Computed values

r2SCAN+rVV10 predicts that In₄Bi₃ (R3̄) has an imaginary dielectric function ε2 (interband only) at 3 eV of 13 and an imaginary dielectric function ε2 (interband only) at 5 eV of 3.1.
DFT-r2SCAN predicts that BaNi₂Si₂ (Cmcm) has an imaginary dielectric function ε2 (interband only) at 3 eV of 7.8 and an imaginary dielectric function ε2 (interband only) at 5 eV of 5.8.
DFT-r2SCAN gives La2AgIn2 (C2/m) an imaginary dielectric function ε2 (interband only) at 0.5 eV of 54, an imaginary dielectric function ε2 (interband only) at 0.75 eV of 40, an imaginary dielectric function ε2 (interband only) at 1 eV of 28, an imaginary dielectric function ε2 (interband only) at 1.25 eV of 24, an imaginary dielectric function ε2 (interband only) at 1.5 eV of 20 and an imaginary dielectric function ε2 (interband only) at 2 eV of 18.
DFT-r2SCAN gives TiRuRhZn (P4mm) an imaginary dielectric function ε2 (interband only) at 0.5 eV of 57, an imaginary dielectric function ε2 (interband only) at 0.75 eV of 31, an imaginary dielectric function ε2 (interband only) at 1 eV of 24, an imaginary dielectric function ε2 (interband only) at 1.25 eV of 15, an imaginary dielectric function ε2 (interband only) at 1.5 eV of 17 and an imaginary dielectric function ε2 (interband only) at 2 eV of 25.
DFT-r2SCAN predicts that SrZnGaAl₂ (I4mm) has an imaginary dielectric function ε2 (interband only) at 0.5 eV of 17, an imaginary dielectric function ε2 (interband only) at 0.75 eV of 22, an imaginary dielectric function ε2 (interband only) at 1 eV of 21, an imaginary dielectric function ε2 (interband only) at 1.25 eV of 16, an imaginary dielectric function ε2 (interband only) at 1.5 eV of 17 and an imaginary dielectric function ε2 (interband only) at 2 eV of 28.
DFT-r2SCAN predicts that Fe₂MnAl (P4/mmm) has an imaginary dielectric function ε2 (interband only) at 0.5 eV of 43, an imaginary dielectric function ε2 (interband only) at 0.75 eV of 43, an imaginary dielectric function ε2 (interband only) at 1 eV of 51, an imaginary dielectric function ε2 (interband only) at 1.25 eV of 44, an imaginary dielectric function ε2 (interband only) at 1.5 eV of 31 and an imaginary dielectric function ε2 (interband only) at 2 eV of 23.
DFT-r2SCAN gives MgHfAu4 (C2/m) an imaginary dielectric function ε2 (interband only) at 0.5 eV of 33, an imaginary dielectric function ε2 (interband only) at 0.75 eV of 25, an imaginary dielectric function ε2 (interband only) at 1 eV of 20, an imaginary dielectric function ε2 (interband only) at 1.25 eV of 16, an imaginary dielectric function ε2 (interband only) at 1.5 eV of 17 and an imaginary dielectric function ε2 (interband only) at 2 eV of 18.
DFT-r2SCAN gives Y₃Mg₃CuGaAl (P6̄) an imaginary dielectric function ε2 (interband only) at 3 eV of 8.5 and an imaginary dielectric function ε2 (interband only) at 5 eV of 6.8.
DFT-r2SCAN gives PdSi (P4/nmm) an imaginary dielectric function ε2 (interband only) at 3 eV of 17 and an imaginary dielectric function ε2 (interband only) at 5 eV of 8.8.
DFT-r2SCAN gives NiZn₈ (I4/mmm) an imaginary dielectric function ε2 (interband only) at 3 eV of 17 and an imaginary dielectric function ε2 (interband only) at 5 eV of 3.9.
DFT-r2SCAN gives AgAu₃Ga (P2₁/m) an imaginary dielectric function ε2 (interband only) at 0.5 eV of 92, an imaginary dielectric function ε2 (interband only) at 0.75 eV of 54, an imaginary dielectric function ε2 (interband only) at 1 eV of 34, an imaginary dielectric function ε2 (interband only) at 1.25 eV of 21, an imaginary dielectric function ε2 (interband only) at 1.5 eV of 19 and an imaginary dielectric function ε2 (interband only) at 2 eV of 13.
DFT-r2SCAN gives Sc₂Pd₂Ag (C2/c) an imaginary dielectric function ε2 (interband only) at 3 eV of 11 and an imaginary dielectric function ε2 (interband only) at 5 eV of 8.4.
DFT-r2SCAN gives Ca₂Rh₅AgSi₂ (P4/mbm) an imaginary dielectric function ε2 (interband only) at 0.5 eV of 43, an imaginary dielectric function ε2 (interband only) at 0.75 eV of 32, an imaginary dielectric function ε2 (interband only) at 1 eV of 20, an imaginary dielectric function ε2 (interband only) at 1.25 eV of 25, an imaginary dielectric function ε2 (interband only) at 1.5 eV of 20 and an imaginary dielectric function ε2 (interband only) at 2 eV of 21.
DFT-r2SCAN gives Ba₄Ga₅ (P6₃/mmc) an imaginary dielectric function ε2 (interband only) at 3 eV of 14 and an imaginary dielectric function ε2 (interband only) at 5 eV of 4.6.
DFT-r2SCAN predicts that Sc₄Ir₂Au (R3̄m) has an imaginary dielectric function ε2 (interband only) at 3 eV of 11 and an imaginary dielectric function ε2 (interband only) at 5 eV of 10.
DFT-r2SCAN predicts that Y₃Rh₂Sn₄ (C2/m) has an imaginary dielectric function ε2 (interband only) at 0.5 eV of 52, an imaginary dielectric function ε2 (interband only) at 0.75 eV of 36, an imaginary dielectric function ε2 (interband only) at 1 eV of 25, an imaginary dielectric function ε2 (interband only) at 1.25 eV of 20, an imaginary dielectric function ε2 (interband only) at 1.5 eV of 20 and an imaginary dielectric function ε2 (interband only) at 2 eV of 18.